Computed values

[r²SCAN] MoTa2Ti(010) (Immm), 4.6 Å thick layer: density of states N(E) averaged over approximately EF ± 0.2 eV = 1.460 states/eV per atom
[PBEsol] Y8P3Se4S (R-3m), neutral Se interstitial, 32-atom cell: density of states N(E) averaged over approximately EF ± 0.4 eV = 0.312 states/eV per atom
[PBEsol] V2AgO6 (P-1), neutral V-on-Ag antisite, 36-atom cell, from the pure elements: formation energy E_f = -6.8 eV
[PBEsol] Hg3Yb(10-10) (P63/mmc), 11.2 Å thick layer (remark: doubtful: two programs disagree under PBEsol): density of states N(E) averaged over approximately EF ± 0.2 eV = 0.386 states/eV per atom
[r²SCAN] MnBaP(100) (P4/nmm), 5.7 Å thick layer (remark: doubtful: it includes the strain energy of another functional's geometry): specific surface energy = 0.9 J/m²
[HSE06] La2RhAl4Ge2 (I4/mmm), (100) surface, 6.4 Å film: computed band gap Eg = 0.0 eV
[PBEsol] Rh5Pd3Mo (Imm2): density of states N(E) averaged over approximately EF ± 0.4 eV = 1.003 states/eV per atom, excess enthalpy over a mechanical mixture of I4/mmm MoPd8 and I4/mmm MoRh8 = 45.03 meV/atom
[r²SCAN+D3(BJ)] Rh3GeBi2(010) (Cmc21), 10.1 Å thick layer (remark: doubtful: the cell, or its vacuum, may be too small for this result): specific surface energy = 1.3 J/m²
[LDA] NbZrCN (Pmm2), neutral Zr vacancy (next to 4 C and 2 N), pure-element reservoirs, 32-atom supercell (remark: doubtful: it includes the strain energy of another functional's geometry): formation energy E_f = 6.1 eV
[HSE06] PtK2TeSe (C2/m): average distance between Te and its 2 nearest neighbours = 2.628 Å, average distance between Se and its 2 nearest neighbours = 2.500 Å
[optB88-vdW] Hg2CdSSeTe (Imm2) (remark: doubtful: it includes the strain energy of another functional's geometry): excess enthalpy over a mechanical mixture of Imm2 Cd3SSeTe and Imm2 Hg3SSeTe = -14.74 meV/atom
[r²SCAN] Cu4NiCo3 (P3m1), Mn-on-Co substitution (site 1 of 3), 16.7% Mn doping: a-axis length = 2.506 Å, lattice constant c = 16.73 Å, ⟨d⟩ from the doped site to its 12 NNs = 2.534 Å, volume change per atom = 1.788 %